{"formula": "cubic MnFe2P (manganese iron phosphide)", "sg": "Fm-3m", "xc": "r²SCAN", "E_f [eV per atom]": -0.1}